We ran LDA on Ge3 N4 (I-43d) and found that its lowest q = 0 optical phonon frequency ν_opt (minus sign if imaginary) is 154.6 1/cm.
We ran PBEsol on Si3Ge5 (Pmm2) (+1.5% biaxial strain in the (100) plane) and found that its lowest q = 0 optical phonon frequency ν_opt (minus sign if imaginary) is 78.48 1/cm.
We ran PBEsol on Sr2CaMoO6 (I4/m) and found that its lowest q = 0 optical phonon frequency ν_opt (minus sign if imaginary) is -84.62 1/cm, its average ε∞ is 4.813, its direction-averaged n(0) is 2.194 and its extraordinary minus ordinary refractive index is 0.008.
When wurtzite Si0.5Ge0.5 (+2.4% uniaxial strain along [11-20], other dimensions held) is calculated with PET-OMAD-S (machine-learned potential), the lowest q = 0 optical phonon frequency ν_opt (minus sign if imaginary) is 69.18 1/cm.
When Nb2 O9 Sn1 Sr3 (P4/mmm) is calculated with MACE-MPA-0 (machine-learned potential), the lowest q = 0 optical phonon frequency ν_opt (minus sign if imaginary) is 10.28 1/cm.
We ran PBE on C (Fd-3m) (+3% uniaxial strain along [001]) and found that its lowest q = 0 optical phonon frequency ν_opt (minus sign if imaginary) is 1243 1/cm, its average ε∞ is 5.907, its direction-averaged n(0) is 2.430 and its extraordinary minus ordinary refractive index is 0.078. Experimentally, unstrained C (diamond, Fd-3m) has an electronic permittivity of 5.5 (300 K) and a refractive index of 2.42 (average index). Experimentally, unstrained C (graphite, P63/mmc) has a size of the birefringence of 0.5 (single crystal).
We ran PBEsol on Ag1 Hf2 (I4/mmm) and found that its lowest q = 0 optical phonon frequency ν_opt (minus sign if imaginary) is 109.2 1/cm.
When ordered Cd0.25Zn0.75S0.5Se0.5 (R3m) is calculated with Stillinger-Weber (force field), the lowest q = 0 optical phonon frequency ν_opt (minus sign if imaginary) is 55.31 1/cm.
We ran EAM (force field) on Al5 Pt1 W2 (P4/mmm) and found that its lowest q = 0 optical phonon frequency ν_opt (minus sign if imaginary) is 60.12 1/cm.
When Fe1 O3 Sb1 (R3m) is calculated with LDA, the lowest q = 0 optical phonon frequency ν_opt (minus sign if imaginary) is 146.3 1/cm.
We ran MACE-MPA-0 (machine-learned potential) on Mg1 O3 Si1 (R32) and found that its lowest q = 0 optical phonon frequency ν_opt (minus sign if imaginary) is 203.9 1/cm.
When WMoB (P3m1) is calculated with PET-OMat-S (machine-learned potential), the lowest q = 0 optical phonon frequency ν_opt (minus sign if imaginary) is 156.9 1/cm.
When Co6 Li1 N4 (P-6m2) is calculated with MACE-MPA-0 (machine-learned potential) (remark: doubtful: it relaxed to a cell whose proportions differ from the given one's by over 8%), the lowest q = 0 optical phonon frequency ν_opt (minus sign if imaginary) is -105.5 1/cm.
We ran MACE-MPA-0 (machine-learned potential) on Eu1 Si1 Zn1 (Immm) and found that its lowest q = 0 optical phonon frequency ν_opt (minus sign if imaginary) is 55.60 1/cm.
When Cd1 Mg2 O4 Sn1 (Pm) is calculated with SevenNet-0+D3(BJ) (machine-learned potential), the lowest q = 0 optical phonon frequency ν_opt (minus sign if imaginary) is 80.97 1/cm.
We ran rSCAN on a sheet of WS2 (+1% uniaxial strain along a shortest lattice vector) and found that its lowest q = 0 optical phonon frequency ν_opt (minus sign if imaginary) is 293.5 1/cm.
We ran PBE on Ge1 O4 Zr1 (Cmmm) (on the lattice of TiGeO4) and found that its lowest q = 0 optical phonon frequency ν_opt (minus sign if imaginary) is -80.39 1/cm.
We ran MACE-MPA-0 (machine-learned potential) on ZrMoO5 (Pm) and found that its lowest q = 0 optical phonon frequency ν_opt (minus sign if imaginary) is -228.7 1/cm.
We ran PET-MAD-S 1.6 (machine-learned potential) on SnP3 (R-3m) (at 4 GPa) and found that its lowest q = 0 optical phonon frequency ν_opt (minus sign if imaginary) is 78.61 1/cm.
When cubic CdF2 is calculated with PBE, the lowest q = 0 optical phonon frequency ν_opt (minus sign if imaginary) is 195.8 1/cm.
We ran PET-OMAD-S (machine-learned potential) on ordered Hg2SnS2Te0.5Se0.5 (Amm2) and found that its lowest q = 0 optical phonon frequency ν_opt (minus sign if imaginary) is 18.20 1/cm.
We ran PBE on ZnTe (F-43m) (-1.5% uniaxial strain along [110]) and found that its lowest q = 0 optical phonon frequency ν_opt (minus sign if imaginary) is 168.4 1/cm.
When Fe2Pt3Ni3 (Pmmm) is calculated with PET-OMat-S (machine-learned potential), the lowest q = 0 optical phonon frequency ν_opt (minus sign if imaginary) is 96.30 1/cm.
We ran CHGNet 0.3.0 (machine-learned potential) on GeSi7 (Amm2) and found that its lowest q = 0 optical phonon frequency ν_opt (minus sign if imaginary) is 96.75 1/cm.
We ran r²SCAN on LaB6 (Pm-3m) and found that its lowest q = 0 optical phonon frequency ν_opt (minus sign if imaginary) is 191.0 1/cm.
We ran vdW-DF-C09 on ReO3-type WO3 (-1% uniaxial strain along [110]) and found that its lowest q = 0 optical phonon frequency ν_opt (minus sign if imaginary) is -255.7 1/cm.
When ordered Ta0.5Nb0.5Bi (Imm2) is calculated with r²SCAN, the lowest q = 0 optical phonon frequency ν_opt (minus sign if imaginary) is 80.79 1/cm.
We ran MACE-MPA-0 (machine-learned potential) on Ag1 Au1 Cl6 Cs1 Rb1 (F-43m) and found that its lowest q = 0 optical phonon frequency ν_opt (minus sign if imaginary) is -133.7 1/cm.
We ran optB86b-vdW on rock-salt ZrN (Fm-3m) (-2.4% uniaxial strain along [001]) and found that its lowest q = 0 optical phonon frequency ν_opt (minus sign if imaginary) is 483.1 1/cm.
When Cr3GeO8 (Pmmm) is calculated with PET-OMat-S (machine-learned potential), the lowest q = 0 optical phonon frequency ν_opt (minus sign if imaginary) is 113.1 1/cm.
When Sr2RuZrO6 (I4/m) is calculated with MACE-MPA-0 (machine-learned potential), the lowest q = 0 optical phonon frequency ν_opt (minus sign if imaginary) is -44.42 1/cm.
When Cl1 F1 Sn1 (P4/nmm) is calculated with AM05, the lowest q = 0 optical phonon frequency ν_opt (minus sign if imaginary) is 34.13 1/cm.